First-principles data

At the r2SCAN+rVV10 level, NaInZrBr6 (P-31c, No. 163) shows a main component Vzz of the EFG tensor at Na of 0.133 ×10²¹ V/m², a quadrupole asymmetry parameter for sodium of 0.00, a magnitude of the Na quadrupole coupling constant of 0.333 MHz, a highest Na NQR frequency of 0.167 MHz, a main component Vzz of the EFG tensor at In of 0.41 ×10²¹ V/m² and a quadrupole asymmetry parameter for indium of 0.00.